Calculated properties

A sheet of As2Te3 was studied in HSE06, where its electron affinity equals 4.24 eV.